Computed values

crystal & symmetry & method & magnetic moment [Bohr magnetons per atom] \\
\hline
C5H9ON & P21/c & r²SCAN+rVV10 & 0.00 \\
PtSc$_2$Si & Amm2 & r²SCAN+rVV10 & 0.00 \\